Simulation summary

r²SCAN + SOC predicts that BaCu2SiS4 in I222 has an intrinsic carrier conc. (T = 900 K) of 9e+15 cm⁻³.